DFT results

Crystal & Symmetry & Case & Functional & Remark & Result \\
\hline
Ag$_{2}$ZnSiSSe$_{3}$ & Cm & -1.6% biaxial strain in the (100) plane & HSE06 & - & longest Se–neighbour distance in the first coordination sphere 2.659 Å; strain along the (100) plane normal 1.402 % \\
Ag$_{2}$HgSiSe$_{3}$Te & Cm & +1.5% biaxial strain in the (001) plane & r2SCAN & - & longest Se–neighbour distance in the first coordination sphere 2.804 Å; strain along the (001) plane normal -2.074 % \\
NaSr2AcTe2Se2 & P2/m & +2% uniaxial strain along [010] & r2SCAN & - & longest Se–neighbour distance in the first coordination sphere 3.373 Å; mean ε$_{trans}$ -0.492 % \\
Mg$_{2}$Hg$_{4}$Se$_{5}$S & Cm & -0.75% biaxial strain in the (100) plane & HSE06 & - & longest Se–neighbour distance in the first coordination sphere 2.678 Å; strain along the (100) plane normal 0.788 % \\
Cu2HgSnSe3Te & Cm & -0.5% biaxial strain in the (010) plane & r2SCAN & - & longest Se–neighbour distance in the first coordination sphere 2.704 Å; strain along the (010) plane normal 0.453 % \\
ZnIn2S2Se2 & P1 & at 6 GPa & HSE06 & - & longest Se–neighbour distance in the first coordination sphere 2.552 Å; volumetric strain -12.25 % \\
Mg$_{4}$ZnS$_{2}$Se$_{3}$ & Imm2 & -0.75% biaxial strain in the (001) plane & r2SCAN & - & longest Se–neighbour distance in the first coordination sphere 2.571 Å; strain along the (001) plane normal 0.996 % \\
Cd$_{6}$Te$_{5}$Se & Cm & +2.25% biaxial strain in the (010) plane & HSE06 & - & longest Se–neighbour distance in the first coordination sphere 2.737 Å; strain along the (010) plane normal -1.977 % \\
Sc2Se2Te & Immm & - & r2SCAN & - & longest Se–neighbour distance in the first coordination sphere 2.701 Å \\
Pb$_{3}$Sn$_{3}$Se$_{2}$Te$_{4}$ & C2/m & +3% biaxial strain in the (010) plane & r2SCAN & - & longest Se–neighbour distance in the first coordination sphere 3.374 Å; strain along the (010) plane normal -1.475 % \\
Cu$_{2}$InGaSe$_{2}$Te$_{2}$ & C2 & +1.5% biaxial strain in the (001) plane & r2SCAN & - & longest Se–neighbour distance in the first coordination sphere 2.653 Å; strain along the (001) plane normal -1.046 % \\
Sr2GeSe4 & Ama2 & -1.5% biaxial strain in the (001) plane & r2SCAN & - & longest Se–neighbour distance in the first coordination sphere 2.376 Å; strain along the (001) plane normal 1.055 % \\
TeSe$_{3}$O$_{8}$ & Ama2 & -1% uniaxial strain along [010] & r2SCAN+D3(BJ) & - & longest Se–neighbour distance in the first coordination sphere 1.811 Å; mean ε$_{trans}$ 0.240 % \\
HfSnPt$_{2}$Se$_{8}$ & P2/m & -2.4% uniaxial strain along [100] & r2SCAN+D3(BJ) & - & longest Se–neighbour distance in the first coordination sphere 2.689 Å; mean ε$_{trans}$ 0.694 % \\
Hf2TiS5Se & Cm & +1.5% uniaxial strain along [100] & r2SCAN+D3(BJ) & - & longest Se–neighbour distance in the first coordination sphere 2.646 Å; mean ε$_{trans}$ -0.292 % \\
Sc$_{3}$BiSeTe$_{5}$ & Cm & +1% biaxial strain in the (100) plane & r2SCAN+rVV10 & - & longest Se–neighbour distance in the first coordination sphere 3.352 Å; strain along the (100) plane normal -0.707 % \\
CdHg5Se2Te4 & Cm & at 2 GPa & r2SCAN & - & longest Se–neighbour distance in the first coordination sphere 2.693 Å; volumetric strain -4.115 % \\
MgZnSSe & Pmm2 & at 0.5 GPa & r2SCAN & - & longest Se–neighbour distance in the first coordination sphere 2.534 Å; volumetric strain -0.784 % \\
Mg$_{3}$Zn$_{3}$S$_{2}$Se$_{4}$ & Cm & -1% uniaxial strain along [010] & HSE06 & - & longest Se–neighbour distance in the first coordination sphere 2.592 Å; mean ε$_{trans}$ 0.310 % \\
In$_{4}$HgSeTe$_{2}$ & P2/m & at 1 GPa & r2SCAN & - & longest Se–neighbour distance in the first coordination sphere 2.964 Å; volumetric strain -2.309 % \\
Y$_{2}$H$_{2}$SeS$_{3}$ & Pm & +0.75% uniaxial strain along [010] & r2SCAN+D3(BJ) & - & longest Se–neighbour distance in the first coordination sphere 2.890 Å; mean ε$_{trans}$ -0.173 % \\
FrAgCu$_{2}$Se$_{2}$ & C2/m & -1% biaxial strain in the (010) plane & r2SCAN & - & longest Se–neighbour distance in the first coordination sphere 2.531 Å \\
Cu$_{2}$InGaSe$_{2}$S$_{2}$ & Fmm2 & -2.25% uniaxial strain along [010] & r2SCAN & - & longest Se–neighbour distance in the first coordination sphere 2.577 Å; mean ε$_{trans}$ 0.685 % \\
ordered SnS$_{1.5}$Se$_{0.5}$ & P-1 & +0.8% biaxial strain in the (100) plane & r2SCAN+D3(BJ) & - & longest Se–neighbour distance in the first coordination sphere 2.694 Å; strain along the (100) plane normal -0.612 % \\
ordered Mg$_{0.75}$Zn$_{0.25}$Se & Amm2 & +2% biaxial strain in the (010) plane & r2SCAN & - & longest Se–neighbour distance in the first coordination sphere 2.632 Å; strain along the (010) plane normal -2.068 % \\
Ba2PbSnSe3S & Pm & +2% uniaxial strain along [001], other dimensions held & PBEsol & doubtful & longest Se–neighbour distance in the first coordination sphere 3.309 Å \\
Ca$_{3}$Tl$_{3}$SeS$_{2}$Cl$_{3}$ & Cm & +1% uniaxial strain along [100] & r2SCAN+rVV10 & - & longest Se–neighbour distance in the first coordination sphere 3.053 Å; mean ε$_{trans}$ -0.294 % \\
Ge2TeSe4S2 & C2 & -2% uniaxial strain along [010] & r2SCAN+rVV10 & - & longest Se–neighbour distance in the first coordination sphere 2.770 Å; mean ε$_{trans}$ 0.618 % \\
Sn$_{2}$TaSe$_{4}$Te$_{2}$ & C2/m & -1% biaxial strain in the (001) plane & rVV10 & - & longest Se–neighbour distance in the first coordination sphere 2.858 Å; strain along the (001) plane normal 1.083 % \\
ScSb$_{2}$Se$_{2}$S$_{2}$Br & C2/m & -2% uniaxial strain along [010] & r2SCAN+D3(BJ) & - & longest Se–neighbour distance in the first coordination sphere 2.711 Å; mean ε$_{trans}$ 0.853 % \\
marcasite-type FeSe$_{2}$ & - & +1% biaxial strain in the (010) plane & r2SCAN & - & longest Se–neighbour distance in the first coordination sphere 2.547 Å; strain along the (010) plane normal -0.261 % \\
Li$_{2}$GeSe$_{3}$ & Imm2 & -1% biaxial strain in the (001) plane & HSE06 & - & longest Se–neighbour distance in the first coordination sphere 2.637 Å; strain along the (001) plane normal 1.094 % \\